Computed values

Compound  Symmetry  Theory  Mean Hf Bader volume [Å³]  Mean Ni Bader volume [Å³]  Mean Zn Bader volume [Å³]
orthorhombic HfNiZn2  #63  DFT (r2SCAN)  14.4  15.4  15.0